First-principles data

formula; case; theory; remark; result
single layer of SnS-type GeS; at +4% biaxial strain, uniform polarization reversal at fixed lattice, s is the path length over all atoms; r²SCAN+rVV10; not checked against measurements; "polar displacement of the metals along the armchair axis at s = 0.26 Å 0.69 Å; polar displacement of the metals along the armchair axis at s = 0.57 Å 0.52 Å; polar displacement of the metals along the armchair axis at s = 0.86 Å 0.31 Å; polar displacement of the metals along the armchair axis at s = 1.32 Å 0.08 Å; polar displacement of the metals along the armchair axis at s = 1.71 Å 0.00 Å"
β-Si3N4(0001) with 6.0 Cl and 6.0 NH per nm²; band of the N-H stretch of weakly hydrogen-bonded NH bonded to two Si (9 modes per cell), in-plane cell area of 1.5 nm²; DFT (PBEsol); -; mean length of the stretching bonds 1.025 Å
an O vacancy with added 2 H near the interface of amorphous Al2O3 on amorphous SiO2; 1.2 Å into the amorphous Al2O3 from interface 1; HISS; "one site in one model; a metastable level in HSE06; the passivant doesn't stay bonded at the defect; includes a wider rearrangement of the stack; an unsure charge correction; the same calculation in HSE06 missed its lab check"; "transition level above valence band of amorphous Al2O3 (+4/+3) 4.14 eV; transition level above valence band of amorphous Al2O3 (+3/+2) 1.85 eV"
isolated Na atom on suspended defect-free single-layer 2H-MoS2, strained 6% biaxially in tension; -; RPBE on r²SCAN+rVV10 geometries; the same calculation in r2SCAN+rVV10 missed its lab check; "binding energy (at its deepest site, against the free atom, positive if bound) 1.73 eV; energy relative to the free atom (at the transition state for passing through) 2.80 eV"